* Ta4WRu3 (space group I4/mmm), Nb substituting for Ta, 1 in 16: r2SCAN meta-GGA near-Fermi-level density of states (DOS, window half-width ≈ 0.4 eV) 0.814 states/eV per atom
* CoSb$_{2}$O$_{3}$Br$_{2}$, substitutional S on the O site (site 2 of 2) in a sheet, 1 in 12: r2SCAN+rVV10 (remark: not the ground state) total magnetic moment per cell 12 Bohr magnetons, maximum local spin moment 2.539 Bohr magnetons
* Y$_{6}$Se$_{2}$S$_{3}$ (space group C2/m): r2SCAN meta-GGA lattice parameter a 6.795 Å, lattice parameter b 3.925 Å, c-axis lattice parameter 19.61 Å
* SnGe4Si (space group I-4m2), (100) surface, 6.1 Å film, hydrogen-capped: MS1 ionisation energy 4.6 eV
* Au$_{4}$In$_{3}$Sb (space group Pmm2), substitutional Ag on the Au site (next to 2 Au, 3 In and 4 Sb), 1 in 16: WC near-Fermi-level density of states (DOS, window half-width ≈ 0.4 eV) 0.347 states/eV per atom
* VCr3 (space group Cmcm), (001) surface, 6.0 Å film: r2SCAN meta-GGA near-Fermi-level density of states (DOS, window half-width ≈ 0.2 eV) 1.198 states/eV per atom
* Cs$_{2}$BiCl$_{5}$ (space group I4mm), neutral Cs self-interstitial, 32-atom cell, from the pure elements: SevenNet-0 (machine-learned potential) E$_{form}$ -2.4 eV
* Zr$_{2}$RuZn (space group P4/mmm): HSE06 hybrid DFT (remark: doubtful: it includes the strain energy of another functional's geometry) E$_{f}$ -0.6 eV per atom
* HfCoNi$_{4}$ (space group F$\bar{4}$3m), neutral vacancy on the Co sublattice, 24-atom cell: DFT (PBEsol) near-Fermi-level density of states (DOS, window half-width ≈ 0.4 eV) 1.207 states/eV per atom, spin polarisation of the electronic states near the Fermi level -38.90 %, total magnetic moment per cell 6.374 Bohr magnetons, maximum local spin moment 1.541 Bohr magnetons
* VSe$_{2}$ (space group R3m), two-dimensional structure, 1 layer: rVV10 electron affinity 5.4 eV
* ScInN$_{2}$ (space group P3m1): DFT (PBEsol) elastic modulus C$_{13}$ 114.9 GPa, elastic modulus C$_{33}$ 112.8 GPa, elastic modulus C$_{44}$ 60.45 GPa, VRH Poisson's ratio 0.352, speed of sound (longitudinal, polycrystalline) 5.866 km/s, aggregate shear-wave velocity V$_{S}$ 2.801 km/s
* (001)-oriented tetragonal CsAgCl$_{2}$ surface, 9.7 Å film: mBEEF ionisation energy 5.6 eV
* GeGaSbSe, two-dimensional structure: HSE06 hybrid DFT calculated max. energy gap near E$_{F}$ 1.466 eV, calculated ε(lowest unoccupied) − ε(highest occupied) 1.466 eV
* NiIn2Te4 (space group I-4), Pt substituting for Ni, 1 in 5: PBEsol+DMFT largest screened d-shell local moment in the paramagnetic phase 0.555 Bohr magnetons, maximum equal-time d-shell moment 1.043 Bohr magnetons
* Pd5Ni2 (space group I4/mmm): SevenNet-0 (machine-learned potential) E$_{f}$ 0.0 eV per atom
* (110)-oriented Y$_{5}$AuCu$_{4}$ surface (space group P4/mmm), 9.8 Å film: HSE06 hybrid DFT workfunction 3.2 eV